DFT results

According to N12, Ag2Ga2SSe3 (C2) (remark: without LO-TO splitting) has a highest optical phonon frequency at Γ of 332 cm⁻¹.
At the optB88-vdW+U level, CrP2 (P6_3/mmc) (remark: without LO-TO splitting) shows a highest optical phonon frequency at Γ of 559 cm⁻¹.
At the GGA-PBEsol level, Al2SSeTe (Cc) (remark: without LO-TO splitting) shows a highest optical phonon frequency at Γ of 455 cm⁻¹.
At the GGA-PBEsol level, AlCuNb2 (I4/mmm) (remark: without LO-TO splitting) shows a highest optical phonon frequency at Γ of 365 cm⁻¹.
At the GGA-PBEsol level, Na2LiAs (P63/mmc) (remark: doubtful; without LO-TO splitting) shows a highest optical phonon frequency at Γ of 325 cm⁻¹.
According to r²SCAN+D3(BJ)-ATM, BaO8Sb2Zr (P-3m1) (remark: without LO-TO splitting) has a highest optical phonon frequency at Γ of 930 cm⁻¹.
According to GGA-PBEsol, AlCOSc (P6_3mc) (ε_[1-100] = +1.6%, uniaxial) (remark: without LO-TO splitting) has a highest optical phonon frequency at Γ of 800 cm⁻¹.
At the GGA-PBEsol level, B2BaO6Si (R-3) (remark: without LO-TO splitting) shows a highest optical phonon frequency at Γ of 1243 cm⁻¹.
According to GGA-PBEsol, β-Ag2Se (remark: without LO-TO splitting) has a highest optical phonon frequency at Γ of 186 cm⁻¹.
At the MACE-MPA-0+D3(BJ) (machine-learned potential) level, Ga4O7Sr (C2/c) (remark: without LO-TO splitting) shows a highest optical phonon frequency at Γ of 767 cm⁻¹.
At the rVV10 level, ClIO2Tl2 (Pmm2) (+3.6% (001) biaxial strain) (remark: without LO-TO splitting) shows a highest optical phonon frequency at Γ of 450 cm⁻¹.
According to HSE, NbSe (P6_3/mmc) (remark: without LO-TO splitting) has a highest optical phonon frequency at Γ of 244 cm⁻¹.